Calculated properties

r2SCAN run on ordered Sc₀.₂₅In₀.₂₅Al₀.₅N (space group I-4), uniaxial [001] strain of -2.4% finished: mean atomic volume = 12 Å^3/atom